Simulation summary

With HSE06 hybrid DFT, we obtain for a calcium–hafnium defect pair (Ca(Al)–Hf(Al)) in alpha-Al₂O₃ (charge +2, spin 1, about C1 symmetry, nucleus: O with 4 Al at 1.87 to 2.20 Å and 1 O at 2.14 Å, with the most spin) a net p spin on the atom (in its PAW sphere) of 0.448 electrons.
Calculations on Fe on Ga's site next to Li on Ga's site in wurtzite GaN (space group P63mc) (charge -1, spin 3, about Cs symmetry, nucleus: N with 1 Fe at 1.88 Å, 2 Ga at 1.90 Å and 1 Li at 2.00 Å, 1.88 Å from the atom with the most spin) with HSE06 hybrid DFT (remark: a state with opposed spins is lower; not HSE06's ground state) yield a net p spin on the atom (in its PAW sphere) of 0.177 electrons.
With HSE06 hybrid DFT, we obtain for a magnesium–zinc defect pair (Mg(Ga)–Zn(Ga)) in β-Ga₂O₃ (space group C2/m) (charge 0, spin 1, on the Ga site with 4 O at a mean 1.84 Å and the Ga site with 6 O at a mean 2.00 Å, about C1 symmetry, nucleus: O with 2 Ga at 1.90 to 2.06 Å and 1 Zn at 2.01 Å, 3.15 Å from the atom with the most spin) (remark: the ground state is unsure) a net p spin on the atom (in its PAW sphere) of 0.608 electrons.
Calculations on a magnesium–tantalum defect pair (Mg(Hf)–Ta(Hf)) in monoclinic HfO₂ (space group P2₁/c) (charge -2, spin 1/2, about C1 symmetry, nucleus: O with 1 Hf at 1.97 Å, 1 Ta at 1.99 Å and 1 Mg at 2.15 Å, 1.99 Å from the atom with the most spin) with HSE06 hybrid DFT yield a net p spin on the atom (in its PAW sphere) of 0.003 electrons.
Calculations on a germanium–germanium defect pair (Ge(Y)–Ge(Y)) in cubic Y₂O₃ (charge -1, spin 1/2, on the Y site with 6 O at a mean 2.28 Å and the Y site with 6 O at a mean 2.28 Å, about C1 symmetry, nucleus: O with 3 Y at 2.17 to 2.21 Å, 2.75 Å from the atom with the most spin) with HSE06 hybrid DFT (remark: this charge is never the stable one) yield a net p spin on the atom (in its PAW sphere) of 0.022 electrons.
Calculations on a fluorine–germanium defect pair (F(O)–Ge(La)) in A-type La₂O₃ (charge -1, spin 1/2, on the O site with 4 La at a mean 2.39 Å, about C1 symmetry, nucleus: O with 3 La at 2.25 to 2.34 Å, 2.65 Å from the atom with the most spin) with HSE06 hybrid DFT (remark: this charge is never the stable one) yield a net p spin on the atom (in its PAW sphere) of 0.028 electrons.
Calculations on a carbon–magnesium defect pair (C(O)–Mg(Zr)) in monoclinic ZrO₂ (charge +1, spin 1/2, on the O site with 3 Zr at a mean 2.09 Å, about C1 symmetry, nucleus: O with 4 Zr at 2.14 to 2.33 Å, 2.62 Å from the atom with the most spin) with HSE06 hybrid DFT (remark: this charge is never the stable one) yield a net p spin on the atom (in its PAW sphere) of 0.007 electrons.
With HSE06 hybrid DFT, we obtain for a palladium substitutional on aluminum (Pd(Al)) in wurtzite AlN (space group P6₃mc) (charge +2, spin 1/2, about Cs symmetry, nucleus: N with 3 Al at 1.94 to 1.96 Å and 1 Pd at 1.96 Å, 1.96 Å from the atom with the most spin) a net p spin on the atom (in its PAW sphere) of 0.028 electrons.